Calculated properties

At the LDA level, AlIrF6 (R-3) shows a conduction-band effective mass of 4.20 m_0.

According to HSE06, Ga7NP6 (I-4m2) has a conduction-band effective mass of 0.21 m_0.

At the BEEF-vdW level, HfTi2GeC4 (P3m1) shows a conduction-band effective mass of 0.52 m_0.

According to optPBE-vdW, SrCu2Te2 (I4/mmm) has a conduction-band effective mass of 0.23 m_0.

According to WC, Sr2TeCl2 (P-3m1) has a conduction-band effective mass of 0.50 m_0.

According to PBEsol+D3(BJ), Ag2Li2SrP2 (R-3m) (remark: doubtful: the gap is so narrow that the bands may be inverted) has a conduction-band effective mass of 0.32 m_0.

At the PBEsol level, K2ThSnSe2S2 (P2/m) shows a conduction-band effective mass of 0.75 m_0.

According to rMGGAC, Cs2NaLiS2 (P-4m2) (remark: doubtful) has a conduction-band effective mass of 0.71 m_0.

At the r2SCAN level, K2Sn2PSb (P3m1) shows a conduction-band effective mass of 0.24 m_0.

According to LDA, TiMnRhSi (F-43m) (remark: doubtful: the gap is so narrow that the bands may be inverted) has a conduction-band effective mass of 0.52 m_0.

According to HSE06, CsKIn2O2 (Cm) has a conduction-band effective mass of 0.51 m_0.

At the r2SCAN level, Cs2SnP2 (Ibam) shows a conduction-band effective mass of 0.93 m_0.